Calculated properties

According to r²SCAN+rVV10, CdKLiS₂ (P2/m) has a magnetization M of 0.00 μ_B/atom.